[LDA] scandium-doped GaN, rocksalt phase, doping level 16.7% of cation sites, fully relaxed, single Ga40Sc8N48 SQS (remark: the same calculation in r2SCAN+rVV10 missed its lab check): total energy difference with respect to the wurtzite phase = 575.3 meV per formula unit
[PW6B95-D3(BJ)//ωB97X-D3(BJ)] the reactant complex of the gas-phase oxidative addition MoCp2 + SiH2Cl2 → Mo(SiH2Cl)Cp2Cl, triplet (remark: not checked against measurements): enthalpy change from the free reactants at 298 K = -18.1 kJ mol⁻¹
[LAK on r2SCAN geometries] InGaZnO4 with an amorphous structure, O atom (bonded to 1 In, 1 Ga and 1 Zn; 3.66 Å from the defect) at an O vacancy (charge 0; the missing O was bonded to 2 Ga and 1 Zn; nearest metals Ga at 1.3 Å, Zn at 1.9 Å, Ga at 2.5 Å, Ga at 3.1 Å and Zn at 3.4 Å) (remark: such values missed their lab check; a learned potential made the glass): C_Q (e²qQ/h) of ¹⁷O = 4.75 MHz
[r2SCAN-D4//ωB97X-D3(BJ)] gas-phase dissociative electron attachment e⁻ + dmp → (CH3)2NCH2CH2CH + H⁻, parent molecule: 3-dimethylaminopropyl radical (remark: not checked against measurements; a ground state's spin is unsure): 0 K thermochemical threshold energy = 3.80 eV
[r2SCAN on PBEsol geometries] Ru2Si [Pnma], randomly placed Ru atoms on Si sites, 6.2 per 100 lattice sites, or 19% of the Si sites: approximate relative contribution of silicon to the PDOS at E_F = 0.0 %, approximate relative contribution of ruthenium to the PDOS at E_F = 100 %
[optB88-vdW//rev-vdW-DF2] cyclo[C(CHCH3)CHCHCHCH] adsorbed on RuSi(110) (CsCl structure) with mixed Ru/Si termination (remark: the same calculation in rev-vdW-DF2 missed its lab check on binding energies): ΔG_ads (harmonic approximation, 200 °C, 10 Pa) = -0.19 eV, ΔG_ads (harmonic approximation, 300 °C, 10 Pa) = 0.10 eV, ΔG_ads (harmonic approximation, 400 °C, 10 Pa) = 0.39 eV
[transition-state theory on HSE06-D3(BJ)//r2SCAN+rVV10] a-SiO2 in the dried state (surface concentration of free OH: 1.4/nm²) with Si sites that are strained and exposed, SiCl4 adsorbed, 1.45 nm² periodic slab, gas held at 10 Pa (remark: not checked against measurements; one patch of a glass that a learned potential made; the slab has a lower form): log10(θ) at adsorption-desorption equilibrium for the intact molecule, 250 °C, reactions ignored = -5.9
[rev-vdW-DF2] loss of one H atom from adsorbed (CH3)2NNH2 to the Cu(111) surface, leaving CH3N(CH2)NH2* and H* (remark: this method missed its lab check): E_a from the adsorbed reactant = 1.16 eV, apparent activation energy relative to the gas-phase reactant = 0.26 eV
[PBE0-D3(BJ)/SMD//B3LYP-D4 with no outer waters] aqueous conversion of [Al(C3H3O4)(H2O)4]²⁺ (octahedral, singlet, ligand bound by 2 carboxyl O, protonated at carboxyl O) to [Al(C3H3O4)(H2O)5]²⁺ (octahedral, singlet, ligand bound by 1 carboxyl O, protonated at carboxyl O), balanced by liquid water; ligand, in any protonation state: malonate (remark: not checked against measurements): change in standard Gibbs free energy at 25 °C = -4.7 kJ mol⁻¹
[unimolecular rate theory on ωB97M-V//PBE0-D3(BJ)] gaseous CH2NH, 10 Pa in 100 Pa of N2 (remark: this method missed its lab check on main-group rates): decadic logarithm of the maximum total rate coefficient for single-step unimolecular decomposition in s⁻¹ at 100 °C = -38.0, decadic logarithm of the maximum total rate coefficient for single-step unimolecular decomposition in s⁻¹ at 200 °C = -27.4, decadic logarithm of the maximum total rate coefficient for single-step unimolecular decomposition in s⁻¹ at 300 °C = -20.4, decadic logarithm of the maximum total rate coefficient for single-step unimolecular decomposition in s⁻¹ at 400 °C = -15.6
[PBE0-D3(BJ)] gas-phase reaction Si(NCO)4 + H2O → Si(NCO)3(OH) + HNCO: absolute wavenumber of the transition state's imaginary normal mode = 996 1/cm, transition-state O-H bond length (bond being broken) = 1.127 angstrom, transition-state Si-N bond length (bond being broken) = 2.045 angstrom, N-H distance of the forming bond at the TS = 1.352 angstrom, Si-O distance of the forming bond at the TS = 1.766 angstrom
[r2SCAN+rVV10] Si(100)-(2×1), with one H on each dimer atom, band of the antisymmetric Mo-Cl stretch of Cl bonded to Mo (the lower in wavenumber of 2 such; one mode per cell) at the reacting site after the step Si-H* + MoCl5 → Si-MoCl4* + HCl, 1.2 nm² cell (remark: not checked against measurements; this method's intensities are noisy on Si and Ge, and weak ones by twofold or more; the product may have lower forms): surface-normal component of the infrared intensity per cell = 0.5 km/mol
[r2SCAN] VSi2 (vanadium disilicide) [P6_222, no. 180], suspended (0001)-oriented film, 0.42 nm in thickness,, 2 ML thick (remark: magnetic here, unlike the bulk, perhaps spuriously): maximum atomic magnetic moment = 1.88 μ_B, lowest signed atom-resolved magnetic moment (positive along the largest moment) = -1.88 μ_B, signed sum of atomic magnetic moments in the 6-atom cell = 0.00 μ_B
[r2SCAN+rVV10//rev-vdW-DF2] the reaction CH3OH* → CH2OH* + H* on Al/Ir-terminated IrAl(110) (remark: the same calculation in rev-vdW-DF2 missed its lab check): E_a from the adsorbed reactant = 0.74 eV, apparent activation energy relative to the gas-phase reactant = -0.12 eV
[transition-state theory on PBE0-D3(BJ)] gas-phase reaction ZnCl(NHtBu) → ZnCl(NH2) + Me2C=CH2 (remark: not checked against measurements): log10 k_uni (s⁻¹) in the high-pressure limit at 200 °C = -16.1, log10 k_uni (s⁻¹) in the high-pressure limit at 300 °C = -11.0, log10 k_uni (s⁻¹) in the high-pressure limit at 400 °C = -7.4
[r2SCAN] amorphous mixed oxide of indium, gallium and zinc in the atomic proportions 1:3:6, O atom (bonded to 1 Ga and 2 Zn; 2.87 Å from the defect) at an O vacancy holding one H (charge -1; as H on metal; the missing O was bonded to 1 In and 2 Zn; nearest metals Zn at 1.8 Å, In at 2.1 Å, Zn at 2.8 Å, Zn at 2.8 Å and Zn at 3.0 Å) (remark: such values missed their lab check; a learned potential made the glass; it may ionize in a larger cell; metals trap two of the electrons, and in HSE06 such forms are almost never as stable as charge +1): C_Q (e²qQ/h) of ¹⁷O = 5.44 MHz, EFG asymmetry parameter η = 0.34
[r2SCAN+rVV10] fluorosilicate glass (SiOF) with 7% F (modelled as Si36F8O68), reaction Si-F + H2O → Si-OH + HF of one molecule with one Si-F bond, at one 1.58 Å bond picked as typical, with the attacked Si bonded to F at 1.58, O at 1.60, O at 1.60 and O at 1.63 Å, and the leaving F to 1 Si (remark: the glass is a bond-switching model): zero-point shift in the energy of the molecular precursor state at the bond (free gas and empty glass as reference) = 0.07 eV, zero-point correction to E_TS, with the free gas and the empty glass as reference = 0.00 eV, zero-point energy correction to the energy of reaction (from the gas-phase molecule and the empty glass, with the by-product released as free gas) = -0.02 eV
[binary-encounter-Bethe (BEB) theory on Hartree-Fock orbitals with an ωB97M-V threshold] gaseous YH(OMe)2, name: hydridodimethoxoyttrium (remark: not checked against measurements; Hartree-Fock's electronic state may differ from DFT's): electron-impact ionization rate constant (Maxwellian EEDF, T_e = 2 eV) = 4.5e-16 m³/s, electron-impact ionization rate constant (Maxwellian EEDF, T_e = 3 eV) = 3.2e-15 m³/s, electron-impact ionization rate constant (Maxwellian EEDF, T_e = 5 eV) = 1.9e-14 m³/s, electron-impact ionization rate constant (Maxwellian EEDF, T_e = 10 eV) = 9.4e-14 m³/s
[transition-state theory on rev-vdW-DF2//r2SCAN+rVV10] bare Mo(110), reaction MoO2Cl2 → MoO2Cl* + Cl* at a full inhibitor layer of 1,2,4-triazole (bound by triazole → C2H3N3*; 2.6 per nm²), less one molecule per cell,, 1.54 nm² cell, gas at 10 Pa (remark: not checked against measurements; an upper limit; with estimated vibrations): log10(r_net / s⁻¹) per site at 250 °C, competing reactions neglected = 4.2, log10(r_net / s⁻¹) per site at 400 °C, competing reactions neglected = 4.2, log10(r_net / s⁻¹) per site at 550 °C, competing reactions neglected = 4.1
[transition-state theory on optB88-vdW//r2SCAN+rVV10] a-HfO2 (6.7 OH/nm²), reaction O-[C4H12NSi]* + Hf(MeCp)2Me(OMe) → O-Hf(MeCp)2(OMe)* + [C4H12NSi]Me (Hf(MeCp)2Me(OMe) = methoxo(methyl)bis(methylcyclopentadienyl)hafnium) at a full inhibitor layer of bis(dimethylamino)dimethylsilane (bound by SiMe2(NMe2)2 + H* → SiC4H12N* + C2H7N; 1.7 per nm²), 1.19 nm² periodic slab, gas held at 10 Pa (remark: not checked against measurements; from a constrained structure, not a true saddle; one patch of a glass that a learned potential made; other bonds change too; the final products' energy is unknown; with estimated vibrations): log10(r_net / s⁻¹) per site at 150 °C, competing reactions neglected = -39.8, log10(r_net / s⁻¹) per site at 250 °C, competing reactions neglected = -33.0, log10(r_net / s⁻¹) per site at 350 °C, competing reactions neglected = -28.3
[r2SCAN] amorphous In-Zn-O with In:Zn = 1:1, 36 Zn atoms, defect-free, melt-quenched sample 2 (remark: not checked against measurements; a learned potential made the glass): standard deviation of per-atom Zn 1s binding-energy shifts in the initial-state approximation = 0.23 eV, lowest initial-state Zn 1s core-level shift (CLS) with respect to the mean binding energy = -0.51 eV, largest upward shift of the Zn 1s core-level binding energy from its site-averaged value (initial-state model) = 0.43 eV
[RPBE on rescaled rev-vdW-DF2 geometries] germanium incorporated at one Al lattice site 2.3 Å beneath the Al-terminated (001) surface of CuAl2 (θ) (remark: the same calculation in rev-vdW-DF2 missed its lab check on pure metals; reference state: not fully relaxed; reference state: run without spin, though it may be magnetic): energy of segregation from the corresponding site 4.7 Å deep to this site (negative if favorable) = 0.04 eV
[harmonic transition-state theory on optB88-vdW//rev-vdW-DF2] loss of one F atom from adsorbed RuF5 to the surface, forming RuF4* and F*, on Al-terminated RuAl(100) (remark: the same calculation in rev-vdW-DF2 missed its lab check on barriers; it probably has a faster way to split): log10 of the forward rate constant in s⁻¹ at 200 °C = 7.1, log10 of the forward rate constant in s⁻¹ at 300 °C = 8.3, log10 of the forward rate constant in s⁻¹ at 400 °C = 9.1, 300 °C reverse rate constant per site at unit coverages, log10(k/s⁻¹) = -8.8, log10 γ at 300 °C, γ = reaction probability per gas-surface collision = 0.0
[PBEsol on HSE06 geometries] beta-silicon nitride, C(i), charge -1, spin 1/2, about Cs symmetry, nucleus: Si with 3 N at 1.72 to 1.74 Å and 1 C at 1.85 Å, 2.52 Å from the atom with the most spin, mean of 2 alike (remark: the isotropic part lacks core polarization): Si-29 contact hyperfine constant = -104 MHz, axial component b of the ²⁹Si hyperfine tensor (A∥ = a + 2b) = -5.14 MHz